Simulation summary

Calculations on CN$_{2}$OS$_{2}$ (P2$_{1}$2$_{1}$2$_{1}$) (at 4 GPa) with HSE06+D3(BJ) (remark: without LO-TO splitting) yield a highest zone-center phonon frequency of 2294 cm-1. Calculations on Cd$_{3}$S$_{6}$Se$_{2}$Zn$_{5}$ (P3m1) with DFT (PBEsol) yield a bulk modulus of 67 GPa. Calculations on EuAgBi (P63mc) with HSE06 hybrid DFT yield a formation energy of -0.7 eV/atom. Calculations on TiSi2O6 (P-31m) with r2SCAN meta-GGA (remark: without LO-TO splitting) yield a highest zone-center phonon frequency of 830 cm-1. With r2SCAN+rVV10, we obtain for AuCoSr$_{4}$ (P4/mmm) a formation energy of 0.0 eV/atom. With r2SCAN+D3(BJ), we obtain for ClGaS (P2$_{1}$/m) (remark: without LO-TO splitting) a highest zone-center phonon frequency of 442 cm-1. Calculations on VGe2 (I4/mmm) with r2SCAN meta-GGA (remark: without LO-TO splitting) yield a highest zone-center phonon frequency of 246 cm-1. Calculations on F$_{2}$H$_{4}$P$_{2}$Sn (C2/m) with HSE06+D3(BJ) yield a formation energy of -0.7 eV/atom. With DFT (PBEsol), we obtain for Cr4Zn (I4/m) a bulk modulus of 236 GPa. Calculations on Ti2NiAl3 (P3m1) with HSE06 hybrid DFT yield a volume of 15 Å³/atom. With PET-OMat-S (machine-learned potential), we obtain for CHf$_{3}$N$_{3}$Ti (I4mm) a bulk modulus of 247 GPa. Calculations on AsCa$_{2}$Li$_{2}$P (P$\bar{6}$m2) with DFT (PBEsol) yield a hole mass (harmonic mean over directions) of 0.226 m_e, a shear modulus (Hill average) of 41.90 GPa, a Young's modulus (Hill average) of 98.41 GPa, an elastic constant C11 of 119.7 GPa and an elastic constant C12 of 26.25 GPa.